Simulation summary

| formula | case | method | remark | (d_7,8 − d$_{bulk}$)/d$_{bulk}$ for cation planes numbered from the +P face [%] | (d_8,9 − d$_{bulk}$)/d$_{bulk}$ for cation planes numbered from the +P face [%] | (d_9,10 − d$_{bulk}$)/d$_{bulk}$ for cation planes numbered from the +P face [%] | (d_10,11 − d$_{bulk}$)/d$_{bulk}$ for cation planes numbered from the +P face [%] | (d_11,12 − d$_{bulk}$)/d$_{bulk}$ for cation planes numbered from the +P face [%] |
|---|---|---|---|---|---|---|---|---|
| a free-standing (011) film of 12 cation layers cut from polar orthorhombic (Pca21) Hf0.5Zr0.5O2 | polar axis c, Hf and Zr in alternate planes, bare | r2SCAN+rVV10 | this method missed its lab check; it may have no barrier to the lower form; only metastable | -0.2 | 3.3 | -4.4 | 10.1 | -16.1 |